DFT results

CdHg₃Zn₃Te₇ (R3m), neutral vacant mercury site (Va(Hg)) (site 3 of 3), 42-atom cell, from the pure elements by PBEsol (remark: doubtful) → formation energy E_f 1.3 eV
LaAgIn₅ (P4/mmm), neutral lanthanum-on-silver antisite defect (La(Ag)), 28-atom cell, from the pure elements by vdW-DF-cx (remark: doubtful: it includes the strain energy of another functional's geometry) → formation energy E_f 1.6 eV
PbSnSSe (Cm), neutral vacant selenium site (Va(Se)) (site 2 of 2), 36-atom cell, from the pure elements by r2SCAN (remark: doubtful) → formation energy E_f 2.1 eV
Y₆AlTe₂ (P6̄2m), neutral yttrium interstitial (Yᵢ), 27-atom cell, from the pure elements by PBEsol → formation energy E_f 2.4 eV
Nb₃Te₂ (I4/mmm), neutral niobium-on-tellurium antisite defect (Nb(Te)), 25-atom cell, Te-rich by r²SCAN+D3(BJ) → formation energy E_f 3.3 eV
Y3Sc2In3N8 (Cm), neutral Y-on-In antisite (site 3 of 3), 32-atom cell, from the pure elements by PBEsol → formation energy E_f -3.9 eV
Pd8InSn2 (Immm), neutral Pd vacancy (next to 1 In, 7 Pd and 3 Sn), 33-atom cell, from the pure elements by r2SCAN → formation energy E_f 1.2 eV
ordered Hf₀.₅Zr₀.₅O₂ (I4₁md), neutral copper interstitial (Cuᵢ), 24-atom cell, from the pure elements by r²SCAN+D3(BJ) → formation energy E_f 5.7 eV